First-principles data

HSE06 on r2SCAN geometries predicts that an O atom (neighbours Zn at 1.96 Å (which has 4 O), Ga at 2.03 Å (5 O), In at 2.13 Å (5 O), In at 2.29 Å (6 O); 2.71 Å from the defect) at an O vacancy (charge +2; the missing O was bonded to 1 In, 1 Ga and 2 Zn; nearest metals Zn at 2.2 Å, Zn at 2.4 Å, In at 2.4 Å, Ga at 3.0 Å and In at 3.6 Å) in amorphous-phase InGaZnO4 (remark: such values missed their lab check; a learned potential made the glass; includes a lasting rearrangement of the glass; the sign means little, as η is near 1) has a NQCC C_Q for ¹⁷O of 2.00 MHz and a quadrupole asymmetry parameter η of 0.95.
r2SCAN+rVV10 gives the etch step (*O)2SnF2 + H2O(g) → (*O)SnF2(OH) + *OH (H2O breaking the Sn-O back bond; once the site has reacted with 1 HF; Sn in place of the reacting Si atom; the site also has a dative bond to *OH) on (101) surface of α-cristobalite SiO2 with a single-silanol density of 4.9 nm⁻² (1.63 nm² cell) (remark: the saddle covers only part of the step) a zero-point vibrational energy (ZPVE) correction to the barrier height from the adsorbed state of -0.10 eV and a zero-point correction to the barrier measured from the separated reactants of 0.01 eV.